When the surface reaction CCHC_ads → CHC_ads + C_ads over Ru(101̄5) is calculated with RPBE//rev-vdW-DF2 (remark: not checked against measurements), the reaction energy (each species adsorbed separately) is -0.70 eV.

When CH₂C(CH₂)NH(a) → CH₂C(CH₂)N(a) + H(a) on the Si-terminated (111) face of NiSi₂ is calculated with optB88-vdW//rev-vdW-DF2 (remark: not checked against measurements), the reaction energy (each species adsorbed separately) is 0.35 eV.

When CCHCHCHCCCH₂CO* → CH₂CCCHCHCHC* + CO* on Rh(211) is calculated with r2SCAN+rVV10//rev-vdW-DF2 (remark: not checked against measurements; the slab's lower magnetic state isn't used), the reaction energy (each species adsorbed separately) is -0.92 eV.

We ran optB88-vdW//r2SCAN+rVV10 on the reaction BuNH2 → C4H10N* + H* (by N-H scission; BuNH2 = butylamine) on pristine Mo(110) (1.12 nm² of surface per supercell) (remark: not checked against measurements) and found that its reaction energy (from the separated reactants to the adsorbed products) is -2.30 eV.

When the reaction SiH₄* + Cl* → SiH₃* + HCl* on Si-terminated C54-TiSi₂(111) is calculated with RPBE//rev-vdW-DF2 (remark: not checked against measurements; a pose with a barely broken bond is lower), the reaction energy (each species adsorbed separately) is 0.62 eV.

We ran optB88-vdW//rev-vdW-DF2 on the reaction Ti(N(CH3)2)3(Cp)* → Ti(N(CH3)2)3* + (Cp)* on Si-terminated TiSi(210) (axes b < c < a) (remark: this method puts whole depositions too far uphill) and found that its reaction energy (each species adsorbed separately) is -1.54 eV.

We ran rev-vdW-DF2 on the reaction SiH3CH3* → CH3* + SiH3* on Ni-terminated δ-Ni2Si(100) (axes b < a < c) (remark: not checked against measurements) and found that its reaction energy (each species adsorbed separately) is -0.04 eV.

When the reaction [C2H3O2]* + Mo(CO)6 → [C2H3O2]Mo(CO)5* + CO at a full inhibitor layer of acetic acid (bound by AcOH + OH* → C2H3O2* + H2O; 3.4 per nm²) on amorphous SiO2 with 4.1 OH per nm² (1.45 nm² cell) is calculated with optB88-vdW//r2SCAN+rVV10 (remark: not checked against measurements; one patch of a glass that a learned potential made; the slab has a lower form), the reaction energy (from the separated reactants to the adsorbed products) is -0.02 eV and the reaction energy (from the separated reactants to the separated products) is 0.24 eV.